Formula, Case, Theory, Remark, Highest spin moment of any atom [μ_B]
double perovskite Ba2YOsO6, "Zr-on-Y substitution (ZrY), 1 out of 4", DFT (r2SCAN), "not the ground state; doubtful: differences from other cells or methods may come from unequal k-meshes, smearings or other settings", 1.357